{"compound": "amorphous In-Zn-O with In:Zn = 1:2", "system": "O atom (bonded to 1 In and 2 Zn; to 1 In and 3 Zn without the defect; 3.45 Å from the defect) at interstitial H (charge +1; as a hydroxyl; nearest metals Zn at 2.3 Å, In at 2.7 Å, Zn at 2.8 Å, In at 2.9 Å and Zn at 3.0 Å)", "method": "DFT-r2SCAN", "remark": "such values missed their lab check; a learned potential made the glass; includes a lasting rearrangement of the glass", "quadrupole coupling C_Q of ¹⁷O [MHz]": 4.88, "field-gradient asymmetry η": 0.69}